First-principles data

orthorhombic BSb (Fmm2); rev-vdW-DF2; density ρ 4.673 g cm⁻³; average nearest-neighbor distance ⟨d_NN⟩ 2.145 Å; lattice constant a 3.735 Å; lattice parameter c 6.431 Å; mean Sb-site bond distance (CN = 3) 2.150 Å